Calculated properties

1. glassy silicon magnesium oxynitride (Mg/(Si+Mg) = 0.22, N/(N+O) = 0.25): r2SCAN+rVV10 (remark: a learned potential made the glass) gravimetric density 2.630 g/cc, Young's modulus of elasticity 104 GPa, avg. CN of cations 4.13, avg. bond length 1.760 Å, ΔE_form -2.44 eV per atom
2. glassy Al0.5Nb0.5O2: DFT (r2SCAN) (remark: a learned potential made the glass) ε(0) 13.3
3. glassy Al0.57Y0.22Hf0.21O1.6: DFT (r2SCAN) (remark: a learned potential made the glass) ε(0) 13.0
4. amorphous Sb15Ge12Se73: r2SCAN+D3 (remark: a learned potential made the glass) energy of formation per atom -0.113 eV per atom
5. glassy yttrium silicon oxynitride (Si/(Y+Si) = 0.49, N/(N+O) = 0.12): r2SCAN+rVV10 (remark: a learned potential made the glass) gravimetric density 4.076 g/cc, Young's modulus of elasticity 107 GPa, avg. CN of cations 5.31, avg. bond length 2.081 Å, ΔE_form -3.21 eV per atom
6. glassy hafnium aluminum oxynitride (Al/(Hf+Al) = 0.08, N/(N+O) = 0.27): r2SCAN with HSE06's shift (remark: a learned potential made the glass) computed optical band gap (Tauc) 3.86 eV, real part of the refractive index at 633 nm 2.279
7. glassy Al0.5Ta0.31Y0.19O1.81: DFT (r2SCAN) (remark: a learned potential made the glass) ε(0) 14.7
8. glassy Si0.57Y0.37Ge0.06O1.81: r2SCAN with HSE06's shift (remark: a learned potential made the glass) computed optical band gap (Tauc) 6.26 eV, real part of the refractive index at 633 nm 1.703
9. glassy Te0.41As0.23Sb0.19Ge0.17: r2SCAN+rVV10 (remark: a learned potential made the glass) gravimetric density 5.567 g/cc, Young's modulus of elasticity 26.1 GPa, average number of nearest neighbors per atom 2.83, avg. bond length 2.698 Å, ΔE_form 0.0594 eV per atom
10. glassy In0.84Si0.16O1.58: r2SCAN with HSE06's shift (remark: a learned potential made the glass) real part of the refractive index at 633 nm 2.015
11. amorphous Zn36Mg27Sn22In15 oxide: r2SCAN with HSE06's shift (remark: a learned potential made the glass) real part of the refractive index at 633 nm 1.992
12. glassy Ta0.35Ti0.07Te0.58O2.17: r2SCAN with HSE06's shift (remark: a learned potential made the glass) computed optical band gap (Tauc) 3.74 eV, real part of the refractive index at 633 nm 2.163
13. melt-quenched amorphous W0.68Nb0.22Mg0.1: DFT (r2SCAN) (remark: a learned potential made the glass) gravimetric density 14.22 g/cc, average number of nearest neighbors per atom 12.8, avg. bond length 2.924 Å, ΔE_form 0.403 eV per atom
14. amorphous Ge46Ga15Te39: DFT (r2SCAN) (remark: a learned potential made the glass) ε(0) 20.7
15. glassy Zn0.41Sn0.26Al0.25Ga0.08O1.43: DFT (r2SCAN) (remark: a learned potential made the glass) ε(0) 12.4
16. glassy Al0.64Y0.36O1.5: r2SCAN with HSE06's shift (remark: a learned potential made the glass) computed optical band gap (Tauc) 5.73 eV, real part of the refractive index at 633 nm 1.793
17. glassy silicon zirconium magnesium oxynitride (Zr/(Si+Zr+Mg) = 0.19, Mg/(Si+Zr+Mg) = 0.15, N/(N+O) = 0.35): r2SCAN with HSE06's shift (remark: a learned potential made the glass) computed optical band gap (Tauc) 4.11 eV, real part of the refractive index at 633 nm 1.874
18. glassy Bi0.39Al0.21W0.1Te0.3O1.8: r2SCAN with HSE06's shift (remark: a learned potential made the glass) computed optical band gap (Tauc) 3.64 eV, real part of the refractive index at 633 nm 2.138
19. glassy Sn0.74Si0.26O2: r2SCAN+rVV10 (remark: a learned potential made the glass) gravimetric density 5.419 g/cc, Young's modulus of elasticity 102 GPa, avg. CN of cations 5.30, avg. bond length 1.978 Å, ΔE_form -2.00 eV per atom
20. amorphous Hf44Ti30Nb26 oxide: DFT (r2SCAN) (remark: a learned potential made the glass) ε(0) 20.8
21. glassy silicon aluminum oxynitride (Al/(Si+Al) = 0.05, N/(N+O) = 0.37): DFT (r2SCAN) (remark: a learned potential made the glass) ε(0) 5.49
22. glassy Bi0.24Te0.76O1.88: r2SCAN+rVV10 (remark: a learned potential made the glass) gravimetric density 6.283 g/cc, Young's modulus of elasticity 42.1 GPa, avg. CN of cations 4.46, avg. bond length 2.091 Å, ΔE_form -1.15 eV per atom
23. glassy Hf0.78Zr0.12Ti0.1Ox: DFT (r2SCAN) (remark: a learned potential made the glass) ε(0) 20.0
24. amorphous Ge13Sb7Se80: r2SCAN with HSE06's shift (remark: a learned potential made the glass) real part of the refractive index at 1550 nm 2.660
25. amorphous In65Sn21Si14 oxide: r2SCAN+rVV10 (remark: a learned potential made the glass) gravimetric density 6.278 g/cc, Young's modulus of elasticity 111 GPa, avg. CN of cations 5.52, avg. bond length 2.089 Å, ΔE_form -1.96 eV per atom
26. melt-quenched amorphous Fe0.63B0.27Cr0.05Ta0.05: DFT (r2SCAN) (remark: a learned potential made the glass) gravimetric density 7.949 g/cc, average number of nearest neighbors per atom 12.0, avg. bond length 2.460 Å, ΔE_form 0.00297 eV per atom
27. glassy Zn0.52Ga0.48O1.24: r2SCAN with HSE06's shift (remark: a learned potential made the glass) real part of the refractive index at 633 nm 1.935
28. glassy Ge0.5Se0.42Si0.08: r2SCAN with HSE06's shift (remark: a learned potential made the glass; this method failed a lab check: Tauc gap, between like materials) computed optical band gap (Tauc) 0.675 eV
29. glassy Zr0.37Hf0.27Ti0.19La0.17O1.92: DFT (r2SCAN) (remark: a learned potential made the glass) ε(0) 24.0
30. amorphous Al75B25 oxynitride with 39% N: DFT (r2SCAN) (remark: a learned potential made the glass) ε(0) 7.65
31. glassy Te0.51Ge0.34Sb0.15: r2SCAN with HSE06's shift (remark: a learned potential made the glass; this method failed a lab check: Tauc gap, between like materials) computed optical band gap (Tauc) 0.382 eV
32. glassy As0.28Se0.28Si0.25S0.19: DFT (r2SCAN) (remark: a learned potential made the glass) ε(0) 7.48